Simulation summary

formula, symmetry, system, functional, remark, result
rhenium, P63/mmc, dissolved Li, optB86b-vdW on r²SCAN geometries, the same calculation in r2SCAN missed its lab check on differences between solutes, "equilibrium activation energy of diffusion by vacancies, from its most stable site 4.85 eV"
Zn2SnO4 (P4122) doped to 1.5×10²¹ cm⁻³ with H on the O sublattice (3.12% of sites), -, "periodic array of neutral dopants, site beside 3 Zn and 1 Sn, at the undoped r2SCAN lattice, site symmetry 1, no spin-orbit coupling", TASK on r²SCAN geometries, the same calculation in HSE06 missed its lab check, optical effective mass along c (undoped host with as many electrons in rigid bands) 0.482 m_e; optical effective mass perpendicular to c (undoped host with as many electrons in rigid bands) 0.489 m_e
lattice diffusion of Ca in Rh, -, -, RPBE, the same calculation in r2SCAN missed its lab check, energy of the substitutional Ca above the most stable state of Ca there 0.00 eV; energy of the pair of substitutional Ca and a vacancy on Rh sites above the most stable state of Ca there 1.24 eV
gas-phase protolysis Pt(CH3)3Cp + HBr → Pt(CH3)3Br + CpH, -, -, transition-state theory with Eckart tunneling on ωB97M-V//ωB97X-D3(BJ), this method missed its lab check on rates, "log10 of the rate constant in cm³ molecule⁻¹ s⁻¹ (100 °C, high-pressure limit) -24.8; log10 of the rate constant in cm³ molecule⁻¹ s⁻¹ (200 °C, high-pressure limit) -22.5; log10 of the rate constant in cm³ molecule⁻¹ s⁻¹ (300 °C, high-pressure limit) -20.9; log10 of the rate constant in cm³ molecule⁻¹ s⁻¹ (400 °C, high-pressure limit) -19.7"
the second intermediate in the aqueous cleavage of the Si-O bond of Si(CH3)2(OH)-OSi(OH)3 (a cluster model of a low-k organosilicate) by HF with H3PO4, -, "3 further explicit waters, etchant at 1 mol/L, its parts already together, associative path; at this point: adduct", B3LYP-D4/C-PCM, -, Si-O distance (bond to the leaving group) 1.882 Å; Si-F distance (new bond) 1.814 Å; angle between the new bond and the bond to the leaving group 169 degrees
In-Zn-O in the amorphous phase (In:Zn at. ratio 2:1), -, "O atom (neighbours In at 2.14 Å (which has 5 O), In at 2.17 Å (6 O), In at 2.19 Å (5 O), In at 2.25 Å (5 O); 2.91 Å from the defect) at an O vacancy (charge +2; the missing O was bonded to 2 In and 2 Zn; nearest metals Zn at 2.0 Å, In at 2.2 Å, Zn at 2.3 Å, In at 2.4 Å and In at 3.6 Å), 1 eV broadening, energy scale calibrated to ZnO's measured peak", LAK with a full core hole on r²SCAN geometries, not checked against measurements; a learned potential made the glass; includes a lasting rearrangement of the glass, peak cross-section of the O K-edge absorption (1st of 4 peaks) 1.10 Mb; peak cross-section of the O K-edge absorption (2nd of 4 peaks) 0.65 Mb; peak cross-section of the O K-edge absorption (3rd of 4 peaks) 0.57 Mb; peak cross-section of the O K-edge absorption (4th of 4 peaks) 0.40 Mb
cubic indium oxide, -, "Be_In defect, charge -1, C1 symmetry, local vibrational mode: the highest of 3 found about its light atoms, mainly a stretch of O-Be", RPBE at r²SCAN's lattice, "its lab check passed, but had no case like this", harmonic wavenumber 780 cm-1
α-cristobalite SiO2(101) with 2.4 OSiMe3 and 2.4 OH per nm², -, "C atom (in a molecule with no bond to the surface; bonded to 3 H and C) of intact adsorbed Si(nPr)(OMe)3, coverage 0.61 per nm²", r²SCAN ΔSCF on r²SCAN+rVV10 geometries, "its lab check passed, but had no case like this; one of several forms of this termination", "core-level C 1s binding energy (from the vacuum level of the adsorbate-free surface, calibrated to one measured line) 290.09 eV"
"hydrogenated silicon-rich silicon nitride (SRN, a-SiN:H, H atomic fraction 13%) represented by Si52N56H16", -, "reaction Si-Si + H2 → Si-H + H-Si of one molecule with one Si-Si bond, at one 2.6 Å bond picked for a low transition state, with the attacked Si bonded to 2 N and 2 Si, and the leaving Si to 1 N and 3 Si at angles of 109°, 112° and 126° to the bond, at the transition state", r²SCAN+rVV10, the glass is a bond-switching model; other bonds change too, Bader charge of the attacked Si 2.17 e; Bader charge of the leaving Si 1.02 e; Bader charge of the molecule's attacking H -0.37 e; Bader charge of the transferred H -0.21 e
the reaction SiCl4* → SiCl3* + Cl* on Si-terminated IrSi(011) (axes b < a < c) precovered with 19.1 Ir per nm², -, 1.57 nm² cell, rev-vdW-DF2, this method missed its lab check on clean surfaces' barriers; it binds differently on the clean surface, "energy of the transition state less that on the clean surface, both relative to the gas -0.77 eV"
chd adsorbed on Mo(110) precovered with 1.1 PhMe per nm², -, "1.75 nm² cell, chd: 1,3-cyclohexadiene", r²SCAN+rVV10//rev-vdW-DF2, the same calculation in rev-vdW-DF2 missed its lab check on clean surfaces; the clean surface's cell may differ in width, change in adsorption energy from the clean surface (positive if weaker) 0.17 eV
"O interstitial at the a-SiO2/a-InGaZnO4 interface, structural model 2", -, "1.9 Å into the amorphous SiO2 from interface 2, bonded to 1 O at charge +1, bonded to 1 In + 1 Si at charge -2", HISS, one site in one model; shallow levels aren't counted; includes a wider rearrangement of the stack; the defect moves or rebonds away from this site, stable charge with the Fermi level at the VBM of amorphous InGaZnO4 1 e; stable charge with the Fermi level at the CBM of amorphous InGaZnO4 -2 e
titanium disilicide, Fddd, "randomly placed Ru atoms on Ti sites, 6.2 per 100 lattice sites, or 19% of the Ti sites, atoms at rest, averaged over directions", LDA + Kubo-Greenwood on PBEsol geometries, -, residual resistivity 194 μΩ cm; residual resistivity per defect concentration 31 μΩ cm per % of sites
one Br atom on free-standing monolayer h-BN with a single B vacancy whose 3 rim atoms are replaced by O, -, at the transition state for passing through, rev-vdW-DF2 on r²SCAN+rVV10 geometries, bonds of the sheet break open, net spin moment 1 μB
In-Ga-O in the amorphous phase (In:Ga at. ratio 2:1), -, "In atom (bonded to 6 O; 3.48 Å from the defect) at an O vacancy holding one H (charge -1; as H on metal; the missing O was bonded to 2 In and 2 Ga; nearest metals In at 1.9 Å, Ga at 1.9 Å, Ga at 2.1 Å, In at 2.6 Å and Ga at 3.5 Å)", r²SCAN, "not checked against measurements; a learned potential made the glass; metals trap two of the electrons, and in HSE06 such forms are almost never as stable as charge +1; without the cell's charged background, about 0.2 eV higher per unit of positive charge; with the core hole its sign may differ", initial-state In 1s binding-energy shift (relative to its element's mean in the defect-free film) -0.09 eV; initial-state In 1s binding-energy shift (relative to the same atom without the defect) -0.13 eV
HfO2 on In3GaZn2O8 (both amorphous), -, O atom (bonded to 1 W at 1.78 Å and 1 Ga at 1.90 Å with an angle of 133°; bonded to the added W; 2.4 Å into the amorphous In3GaZn2O8 from the interface) at W on In's site with added H (charge +4; 4.5 Å into the amorphous In3GaZn2O8 from the interface) in a stack, PBEsol ΔSCF on HSE06 geometries, atoms' shifts narrowly missed their lab check; one small model of the interface; includes a wider rearrangement of the stack, core-level O 1s binding-energy shift (relative to the same atom without the defect) 1.47 eV; initial-state part of the O 1s shift (relative to the same atom without the defect) 1.40 eV; final-state (screening) part of the O 1s shift (relative to the same atom without the defect) 0.07 eV